At the r2SCAN level, an additional H atom in a-Ta2N (averaged over cells) (remark: not checked against measurements; a learned potential made the glass) shows a zero-point correction to the solution energy at the most stable site (from H2 gas) of 0.07 eV, a zero-point correction to the activation energy of permeation (from H2 gas) of 0.05 eV and a zero-point correction to the activation energy of diffusion of -0.02 eV.
At the r2SCAN level, an additional H atom in a-Ir45Ta55 (averaged over cells) (remark: this method missed its lab check on diffusion barriers; a learned potential made the glass) shows a zero-point correction to the solution energy at the most stable site (from H2 gas) of 0.08 eV, a zero-point correction to the activation energy of permeation (from H2 gas) of 0.08 eV and a zero-point correction to the activation energy of diffusion of 0.00 eV.
According to r2SCAN, an extra O atom in amorphous Ta36Si14N50 (mean over cells) (remark: not checked against measurements; the glass itself settled at a site, which makes this unsure; a cell of the glass isn't fully settled; a learned potential made the glass) has a zero-point correction to the solution energy at the most stable site (from triplet O2 gas) of 0.04 eV.
At the r2SCAN level, an additional F atom in a-W2N (averaged over cells) (remark: not checked against measurements; the glass itself settled at a site, which makes this unsure; a most stable site has a host atom moved to another place, and a lower one may have been missed; a cell of the glass isn't fully settled; a learned potential made the glass) shows a zero-point correction to the solution energy at the most stable site (from F2 gas) of 0.02 eV.
According to r2SCAN, an additional O atom in a-Ta50C25N25 (averaged over cells) (remark: not checked against measurements; a most stable site has a host atom moved to another place, and a lower one may have been missed; a learned potential made the glass) has a zero-point correction to the solution energy at the most stable site (from triplet O2 gas) of 0.03 eV.
At the r2SCAN level, an additional H atom in a-Ru50Ta50 (averaged over cells) (remark: this method missed its lab check on diffusion barriers; a learned potential made the glass) shows a zero-point correction to the solution energy at the most stable site (from H2 gas) of 0.09 eV, a zero-point correction to the activation energy of permeation (from H2 gas) of 0.08 eV and a zero-point correction to the activation energy of diffusion of -0.01 eV.
According to r2SCAN, an additional F atom in a-WN (averaged over cells) (remark: not checked against measurements; a cell of the glass isn't fully settled; a learned potential made the glass) has a zero-point correction to the solution energy at the most stable site (from F2 gas) of 0.04 eV, a zero-point correction to the activation energy of permeation (from F2 gas) of 0.03 eV and a zero-point correction to the activation energy of diffusion of -0.01 eV.
At the r2SCAN level, an additional O atom in a-WSi2 (averaged over cells) (remark: not checked against measurements; the glass itself settled at a site, which makes this unsure; a learned potential made the glass) shows a zero-point correction to the solution energy at the most stable site (from triplet O2 gas) of 0.04 eV and a zero-point correction to the activation energy of diffusion of -0.03 eV.